Calculated properties

[r²SCAN] interstitial O in a stack of amorphous HfO₂ sandwiched between TiN(001) electrodes, located in the electrode at a distance of 3.2 Å from interface #1, areal concentration 8.6×10¹³ cm⁻² (remark: one site in one model): nearest-neighbour distance of the O atom (O–Ti) = 1.89 Å, net atomic charge of O from Bader analysis = -1.15 e